Au3Cu (space group R-3m), (11-20) surface plane, d_slab = 5.7 Å; DFT (LDA) (remark: doubtful); N(E) within ~0.2 eV of EF: 0.292 states/eV per atom